## hydroxylated monoclinic ZrO2(-111), with 4.5 bridging OH per nm², C atom (in C12H29N3Ta; bonded to 2 H, N and C; one of 4 alike) of the adsorbed product of the step O-H* + Ta(NtBu)(NEt2)3 → O-Ta(NtBu)(NEt2)2* + HNEt2, coverage 0.75 per nm²
PBEsol ΔSCF on r2SCAN+rVV10 geometries results
remark: not checked against measurements; the product may have lower forms
core-level C 1s binding-energy shift (relative to C bonded to 2 H, N and C in gaseous Ta(NtBu)(NEt2)3, a mean over 6 such atoms): -0.72 eV

## clean AlN(10-10) surface, C atom (in C4H10Ga; bonded to 2 H, C and Ga; one of 2 alike) of reacted GaEt3 (split into C4H10Ga (on Al and N) and C2H5 (on Al)), 1.08 nm⁻² coverage
HSE06 ΔSCF on r2SCAN+rVV10 geometries results
remark: not checked against measurements; other products may be lower
core-level C 1s binding-energy shift (relative to C bonded to 2 H, C and Ga in gaseous GaEt3): -0.17 eV

## amorphous SiO2 surface with Si-CH3 species at an areal density of 4.1 nm⁻², C atom (bonded to 2 H, O and C; one of 4 alike) of intact adsorbed Hf(OEt)4, 0.34 nm⁻² coverage
HSE06 ΔSCF on r2SCAN+rVV10 geometries results
remark: not checked against measurements; one small patch, and a learned potential made the glass
core-level C 1s binding-energy shift (relative to C bonded to 2 H, O and C in gaseous Hf(OEt)4): -0.94 eV

## beta-gallium oxide in #12, Li-C pair (Li_i–C_O), charge +1, on the O site with 3 Ga at 1.84 to 1.94 Å, atom: C with 1 O at 1.60 Å and 3 Ga at 1.93 to 1.98 Å, part of the defect
r2SCAN ΔSCF results
remark: such values missed their lab check; less sure, as charge may have moved towards the hole
core-level C 1s binding-energy shift (relative to interstitial C at charge +4): -7.86 eV
final-state (screening) part of the C 1s shift (relative to interstitial C at charge +4): -0.93 eV

## bare α-Al2O3(1-102), C atom (bonded to 2 C and N) of intact adsorbed aniline, coverage 0.82 per nm²
r2SCAN ΔSCF on r2SCAN+rVV10 geometries results
remark: not checked against measurements
core-level C 1s binding-energy shift (relative to C bonded to N and 2 C in gaseous aniline): 0.20 eV
initial-state part of the C 1s shift (relative to C bonded to N and 2 C in gaseous aniline): 1.30 eV
final-state (screening) part of the C 1s shift (relative to C bonded to N and 2 C in gaseous aniline): -1.10 eV

## H-terminated Ge(100)-(2×1) (one H per dimer atom), C atom (in C4H10AlO; bonded to 3 H and Al) of the adsorbed product of the step Ge-H* + AlMe2(OiPr) → Ge-AlMe(OiPr)* + CH4, 0.78 nm⁻² coverage
r2SCAN ΔSCF on r2SCAN+rVV10 geometries results
remark: not checked against measurements; the product may have lower forms
core-level C 1s binding-energy shift (relative to C bonded to 3 H and Al in gaseous AlMe2(OiPr)): -1.22 eV
initial-state part of the C 1s shift (relative to C bonded to 3 H and Al in gaseous AlMe2(OiPr)): 0.46 eV
final-state (screening) part of the C 1s shift (relative to C bonded to 3 H and Al in gaseous AlMe2(OiPr)): -1.68 eV

## a-HfO2 with F coverage of 6.7 nm⁻², C atom (bonded to 3 H and Si; one of 3 alike) of intact adsorbed SiHMe3, 0.84 nm⁻² coverage
HSE06 ΔSCF on r2SCAN+rVV10 geometries results
remark: not checked against measurements; one small patch, and a learned potential made the glass; the surface is metastable, as it has a lower form
core-level C 1s binding-energy shift (relative to C bonded to 3 H and Si in gaseous SiHMe3): -0.01 eV

## bare TiN(100), C atom (in C2H5; bonded to 3 H and C) of the adsorbed product of the step AlEt3 → AlEt2* + Et*, coverage 0.86 per nm²
PBEsol ΔSCF on r2SCAN+rVV10 geometries results
remark: not checked against measurements; the product may have lower forms
core-level C 1s binding-energy shift (relative to C bonded to 3 H and C in gaseous AlEt3, after adding the adsorbate-free surface's work function): -2.55 eV

## clean β-Si3N4(0001) slab, C atom (bonded to 3 H and C; one of 4 alike) of intact adsorbed Hf(NEtMe)4, 0.67 nm⁻² coverage
HSE06 ΔSCF on r2SCAN+rVV10 geometries results
remark: not checked against measurements; the surface is metastable, as it has a lower form; partly dissociated, with a bond stretched by over 18%
core-level C 1s binding-energy shift (relative to C bonded to 3 H and C in gaseous Hf(NEtMe)4): 0.33 eV

## hydroxylated anatase TiO2(001), with 4.7 terminal OH per nm², C atom (in C4H11O3Ti; bonded to 2 H, O and C; one of 2 alike) of the adsorbed product of the step O-Ti(OEt)3* + H2O → O-Ti(OH)(OEt)2* + EtOH (earlier: Ti(OEt)4 monomer binds at O-H and loses OEt as EtOH), coverage 0.78 per nm²
r2SCAN ΔSCF on r2SCAN+rVV10 geometries results
remark: not checked against measurements; the real surface's full reconstruction is left out; the product may have lower forms
core-level C 1s binding-energy shift (relative to C bonded to 2 H, O and C in gaseous Ti(OEt)4): -0.29 eV
initial-state part of the C 1s shift (relative to C bonded to 2 H, O and C in gaseous Ti(OEt)4): 0.68 eV
final-state (screening) part of the C 1s shift (relative to C bonded to 2 H, O and C in gaseous Ti(OEt)4): -0.97 eV

## Ir(111), with a quarter layer of O in fcc hollows (2×2), C atom (bonded to H and C, and to 2 Ir of the surface) of intact adsorbed C2H2, coverage 0.98 per nm²
PBEsol ΔSCF on r2SCAN+rVV10 geometries results
remark: not checked against measurements; a bond of the surface opens
core-level C 1s binding-energy shift (relative to C bonded to H and C in gaseous C2H2, after adding the adsorbate-free surface's work function): -2.14 eV

## bare Pnma-NiSi(010) (shortest cell edge along b), C atom (bonded to 3 H and C; one of 9 alike) of intact adsorbed Ta(NtBu)(NEt2)3, 0.44 nm⁻² coverage
PBEsol ΔSCF on r2SCAN+rVV10 geometries results
remark: not checked against measurements; the thin slab distorts; the surface is metastable, as it has a lower form
core-level C 1s binding-energy shift (relative to C bonded to 3 H and C in gaseous Ta(NtBu)(NEt2)3, a mean over 9 such atoms, after adding the adsorbate-free surface's work function): 0.35 eV